[DFT-LDA] HfPdAgSn (space group F-43m): formation energy = -0.39 eV per atom
[r²SCAN+SOC] Ti2CuC (space group P63/mmc): formation energy = -0.50 eV per atom